First-principles data

* LiCa2AgCl6 [R3]: DFT-r2SCAN E_form -2.17 eV/atom
* Al4BAs3Sb2 [Cm, No. 8]: DFT-r2SCAN D_calc 4.209 g/cm^3, nearest-neighbor distance averaged over all atoms 2.361 Å, lattice parameter a 13.39 Å, b 4.012 Å, unit-cell parameter c 9.873 Å, ∠(a, c) of the conventional cell 119.1 °
* ScSbMn2O6 [R3, No. 146]: PET-OMat-S (machine-learned potential) (remark: not the ground state) frequency of the lowest Γ-point optical mode (negative values denote imaginary frequencies) 139.0 cm^-1
* HfZrO4 (hafnium zirconate) [Pmmn, No. 59], superlattice with a 2 + 2 repeat: PET-OMAD-S (machine-learned potential) atomic volume 11.0 A^3/atom
* TaSr2NO3 [Cmcm, No. 63], -1.2% (010) biaxial strain: DFT-HSE06 calculated band gap E_g 1.92 eV
* AlGa4ScP6 [P3m1, No. 156]: r2SCAN+rVV10+SOC atomic volume 21.0 A^3/atom
* AgCaSi3 [I4mm, No. 107]: MS0 (remark: doubtful: it includes the strain energy of another functional's geometry) E_form -0.03 eV/atom
* V2CrFe [C2]: HSEsol atomic volume 11.4 A^3/atom